{"compound": "thermal ALD of Al3Ti on Al-terminated Al3Ti(110) from TiBr4, then Al(CH3)2Cl, then H2", "system": "doses: 10 Pa for 2 s then 100 Pa for 10 s then 100 Pa for 10 s, with 5 s purges", "method": "a mean-field microkinetic model on r2SCAN+rVV10//rev-vdW-DF2 (worse than guessing on published processes)", "remark": "this model missed its lab check; saturation is unsure, as dense layers rebuild the surface; the cycles deposit an excess of the co-reactant's metal, with solid C favoured; the amount may depend on the film's assumed reach; the co-reactant alone keeps depositing its own metal", "net number of Al atoms deposited per unit area per cycle at 400 °C [atoms/nm²]": 430, "net number of Ti atoms deposited per unit area per cycle at 400 °C [atoms/nm²]": 0.00}